Computed values

PBEsol+D3(BJ) gives Sr2IrH5 in No. 107 (under uniaxial strain of +3.6% in the [001] direction, other dimensions fixed) a lowest zone-centre optic mode frequency (negative when imaginary) of 115.1 cm-1.
MACE-MPA-0 (machine-learned potential) predicts that Hf2Pd3Ag in P4mm has a lowest zone-centre optic mode frequency (negative when imaginary) of 70.84 cm-1.
PET-OMat-S (machine-learned potential) gives ScPtLi2 in P4/mmm (at 10 GPa) a lowest zone-centre optic mode frequency (negative when imaginary) of 128.0 cm-1.
PET-MAD-S 1.6 (machine-learned potential) gives ordered Ge0.5Si3.5C in No. 160 ((0001) plane strained biaxially by -2%) a lowest zone-centre optic mode frequency (negative when imaginary) of 80.92 cm-1.
PBEsol gives BaNiZn in No. 187 a lowest zone-centre optic mode frequency (negative when imaginary) of 90.80 cm-1, a basal-plane resistivity due to electron-phonon scattering at 300 K of 22.36 μΩ-cm, a phonon-limited electrical resistivity ρ_c at 300 K of 30.53 μΩ-cm, an electron-phonon coupling strength λ of 0.274 and a conduction-electron mean free path at 300 K of 8.959 nm.
PBEsol+D3 predicts that Mg3HgS4 in Cmmm has a lowest zone-centre optic mode frequency (negative when imaginary) of 66.41 cm-1.
r2SCAN predicts that La2AlTe in No. 63 (fixed La2InTe cell) has a lowest zone-centre optic mode frequency (negative when imaginary) of 40.39 cm-1.
SevenNet-l3i5+D3(BJ) (machine-learned potential) predicts that ordered GeS0.5Se1.5 in No. 8 (remark: doubtful: it relaxed to a cell whose proportions differ from the given one's by over 8%) has a lowest zone-centre optic mode frequency (negative when imaginary) of 60.26 cm-1.
MACE-MPA-0 (machine-learned potential) gives CaPdAl6 in No. 123 ((001) plane strained biaxially by -1.6%) a lowest zone-centre optic mode frequency (negative when imaginary) of 94.47 cm-1.
PBEsol gives LiNbO3-type lithium tantalate (under uniaxial strain of +3% in the [0001] direction, other dimensions fixed) a lowest zone-centre optic mode frequency (negative when imaginary) of 137.9 cm-1.
MACE-MPA-0 (machine-learned potential) gives W2TiC2Si in No. 38 a lowest zone-centre optic mode frequency (negative when imaginary) of 58.50 cm-1.
PET-OMAD-S (machine-learned potential) predicts that YGaH6 in No. 166 ((0001) plane strained biaxially by -1%) has a lowest zone-centre optic mode frequency (negative when imaginary) of 62.34 cm-1.